Simulation summary

r2SCAN+rVV10 predicts that orthorhombic CsNaLiSb (Pmn2_1) has a net magnetization of 0.00 μB per atom.